Relaxed structures from a DFT study of CN adsorbed on Mo(321) precovered with 9.0 C per nm²

They can include metastable forms and reference structures, such as a clean host or a free molecule. Learned potentials proposed many of the starting structures, and made any amorphous part.

A slab (C11Mo66N), relaxed in rev-vdW-DF2 with the first 30 atoms held:
78
Lattice="9.9571 0 0 -1.9914 11.1768 0 0 0 22.5" pbc="T T F"
Mo 0 0 6
Mo 7.966 1.863 6
Mo 5.974 3.726 6
Mo 3.983 5.588 6
Mo 1.991 7.451 6
Mo 0 9.314 6
Mo 2.987 0.532 6.841
Mo 0.996 2.395 6.841
Mo 8.961 4.258 6.841
Mo 6.97 6.121 6.841
Mo 4.978 7.983 6.841
Mo 2.987 9.846 6.841
Mo 5.974 1.065 7.683
Mo 3.983 2.927 7.683
Mo 1.991 4.79 7.683
Mo 0 6.653 7.683
Mo 7.966 8.516 7.683
Mo 5.974 10.379 7.683
Mo 8.961 1.597 8.525
Mo 6.97 3.46 8.525
Mo 4.978 5.322 8.525
Mo 2.987 7.185 8.525
Mo 0.996 9.048 8.525
Mo -0.996 10.911 8.525
Mo 3.983 0.266 9.366
Mo 1.991 2.129 9.366
Mo 0 3.992 9.366
Mo 7.966 5.854 9.366
Mo 5.974 7.717 9.366
Mo 3.983 9.58 9.366
Mo 6.918 10.119 10.127
Mo 6.965 0.759 10.191
Mo 4.993 2.652 10.221
Mo 3.024 4.524 10.178
Mo 0.967 6.422 10.213
Mo -1.024 8.236 10.178
Mo 4.034 6.891 11.013
Mo 0.062 10.631 10.983
Mo 0.097 1.399 11.133
Mo 7.994 3.19 11.065
Mo 6.026 5.027 11.113
Mo 2.029 8.78 11.08
Mo 3.085 1.766 11.844
Mo 1.026 3.826 11.775
Mo 7.002 7.393 11.984
Mo 4.985 9.215 11.997
Mo 2.972 11.103 12.016
Mo -0.952 5.507 12.07
Mo 7.906 9.956 12.51
Mo 7.9 0.494 12.681
Mo 6.076 2.288 12.663
Mo 2.047 6.199 12.693
Mo -0.086 8.118 12.725
Mo 3.962 4.122 12.847
C 0.007 0.93 13.185
Mo 4.694 6.829 13.496
C 2.128 4.332 13.642
Mo 8.884 2.861 13.686
Mo 6.662 4.778 13.727
Mo 0.437 10.613 13.716
Mo 2.491 8.676 13.756
Mo 1.561 2.333 13.861
C 4.484 8.76 14.234
C 2.412 10.73 14.183
C 5.294 3.333 14.342
C 8.655 4.829 14.295
C 6.587 6.821 14.251
C 0.946 7.072 14.287
Mo 4.072 1.638 14.442
Mo 6.563 8.873 14.379
C -1.234 9.318 14.393
Mo 8.605 6.938 14.477
Mo 4.392 10.806 14.492
Mo 0.639 5.07 14.701
Mo 0.139 0.186 15.007
C 2.037 0.883 15.211
C 7.753 1.02 15.184
N 8.629 1.781 15.657
